Calculated properties

Calculations on manganese carbide (Mn4C) (Pm-3m, no. 221) with GGA-PBEsol (remark: doubtful) yield a lowest ω_opt(Γ) (< 0 if imaginary) of 165.8 cm⁻¹. Calculations on Nb6Mo5Al intermetallic (Immm, no. 71) with PET-OMat-S (machine-learned potential) yield a lowest ω_opt(Γ) (< 0 if imaginary) of 129.8 cm⁻¹.